Simulation summary

When the neutral V$_\text{K}$ defect in potassium hexafluoropalladate(IV) [P$\bar{3}$m1, trigonal] (27-atom supercell) is calculated with r2SCAN, the calculated maximum bandgap in the neighbourhood of the Fermi energy is 2.501 eV and the calculated energy gap between occupied and unoccupied states is 0.000 eV. When a slab model of the (110) surface of MnPd$_{4}$Cu$_{4}$ (around 11 Å in thickness, indices relative to the ordered structure's axes, outermost Cu exchanged for Au) is calculated with PBEsol, the density of electronic states g(E) within roughly 0.2 eV on either side of the Fermi level is 0.447 states/eV per atom, the spin polarisation in the vicinity of the Fermi level is 4.56 % and the largest local magnetic moment (spin contribution) is 3.746 μB. When a neutral Li interstitial in Ca3CuRhO6 [C2/c] (44-atom cell, from the pure elements) is calculated with vdW-DF2 (remark: doubtful: it includes the strain energy of another functional's geometry), the formation energy is -1.40 eV. When As substituting for Sn in Cu2Sn [P4/nmm] (1 in 8) is calculated with SG4, the density of electronic states g(E) within roughly 0.4 eV on either side of the Fermi level is 0.317 states/eV per atom. We ran HISS on the Sb$_\text{Zn}$ defect (next to 2 Br and 2 Cl) in Zn$_{2}$Cl$_{3}$Br [Pmm2, orthorhombic] (1/8 substitution) and found that its calculated maximum bandgap in the neighbourhood of the Fermi energy is 2.385 eV, its calculated energy gap between occupied and unoccupied states is 2.385 eV, its total magnetic moment per cell is 1 μB and its largest local magnetic moment (spin contribution) is 0.424 μB. When the (001) surface of LaRh4Sn6 [I-42m] (14.4 Å film) is calculated with BLYP, the density of electronic states g(E) within roughly 0.2 eV on either side of the Fermi level is 0.569 states/eV per atom. When the La$_\text{Ba}$ defect in Ba$_{2}$Ti$_{5}$O$_{9}$ [P4/mmm, tetragonal] (1/4 substitution) is calculated with HSE06 (remark: doubtful: it includes the strain energy of another functional's geometry), the energy of substitution is -1.03 eV. When the Pd$_{5}$Cu$_{4}$(101) surface [I4/mmm, tetragonal] (6.7 Å thin film) is calculated with WC (remark: doubtful: it includes the strain energy of another functional's geometry), the γ$_{surf}$ is 2.02 J/m2. We ran HISS on Sc$_{3}$Pt$_{2}$In [P4/mmm, tetragonal] and found that its density of electronic states g(E) within roughly 0.2 eV on either side of the Fermi level is 0.376 states/eV per atom. When Ti$_{2}$Ir$_{2}$SiGe [P$\bar{6}$m2, hexagonal] is calculated with PBEsol, the bulk elastic modulus is 219 GPa. When a neutral P-on-Ga antisite (site 7 of 8) in Ga4PAs3 [P3m1] (48-atom cell) is calculated with PBEsol+D3(BJ), the calculated energy gap between occupied and unoccupied states is 0.022 eV. When the Pd$_{5}$Ni$_{2}$(100) surface [I4/mmm, tetragonal] (4.0 Å thin film) is calculated with LDA, the magnetization M is 0.41 μB per atom. When the neutral V$_\text{Te}$ defect (site 3 of 5) in Pb$_{4}$Sn$_{3}$Se$_{2}$Te$_{5}$ [Cm, monoclinic] (supercell size: 42 atoms, reference: pure elements) is calculated with r2SCAN (remark: doubtful: it includes the strain energy of another functional's geometry), the formation energy is 2.16 eV. When the As$_\text{Te}$ defect in Hf$_{3}$S$_{3}$Se$_{2}$Te [P3m1, trigonal] (1/4 substitution) is calculated with HSE06+D3(BJ) (remark: doubtful), the energy of substitution is 1.20 eV. We ran r2SCAN+D3(BJ) on the Al$_\text{Zn}$ defect in Sr$_{2}$ZnO$_{3}$ [C2/c, monoclinic] (1/4 substitution) and found that its energy of substitution is -1.78 eV. We ran HSE06 on the neutral V$_\text{Ce}$ defect in CeNiGa$_{6}$ [P4/mmm, tetragonal] (supercell size: 32 atoms, reference: pure elements) (remark: doubtful: it includes the strain energy of another functional's geometry) and found that its formation energy is 0.07 eV. When the neutral S$_\text{i}$ defect in Sc$_{3}$AsS$_{2}$ [Immm, orthorhombic] (supercell size: 30 atoms, reference: pure elements) is calculated with PBEsol, the formation energy is 2.40 eV. We ran PBEsol on a vanadium substitutional on Hf (14-fold site) in Hf$_{4}$NiGe$_{4}$ [C2/m, monoclinic] (1/12 substitution) and found that its density of electronic states g(E) within roughly 0.4 eV on either side of the Fermi level is 0.461 states/eV per atom. When the neutral Mo$_\text{W}$ defect in NbW$_{2}$Mo$_{3}$ [Cmmm, orthorhombic] (supercell size: 36 atoms, reference: pure elements) is calculated with PBEsol, the formation energy is -0.01 eV. When the KCl$_{2}$(010) surface [C2/m, monoclinic] (8.6 Å thin film) is calculated with HSE12, the ionisation energy is 7.06 eV. We ran r2SCAN on the (10-10) surface of CaLa2Te3 [P-3m1] (15.5 Å film) and found that its work function Φ is 3.22 eV. We ran r2SCAN-L on the neutral Ga$_\text{Ir}$ defect in Y$_{2}$Ir$_{3}$Ga [R$\bar{3}$m, rhombohedral] (24-atom supercell) (remark: doubtful: the average over energy may be far from the value at the Fermi level itself, and can even change the other way) and found that its density of electronic states g(E) within roughly 0.4 eV on either side of the Fermi level is 0.553 states/eV per atom. We ran r2SCAN on Ag$_{2}$CuAl$_{2}$ [Imm2, orthorhombic] and found that its density of electronic states g(E) within roughly 0.2 eV on either side of the Fermi level is 0.285 states/eV per atom. We ran SevenNet-0 (machine-learned potential) on the P$_\text{Al}$ defect in rhombohedral perovskite BiAlO$_{3}$ (1/8 substitution) and found that its energy of substitution is 5.83 eV.